DFT results

When a neutral Sn-on-Pb antisite defect (site 2 of 2) in orthorhombic SnTi$_{2}$Pb$_{3}$O$_{9}$ (space group Cmm2) (30 atoms per supercell) is calculated with PBE, the calculated widest gap in the density of states around E$_{F}$ is 1.766 eV and the calculated gap between the highest occupied and lowest unoccupied levels is 1.766 eV.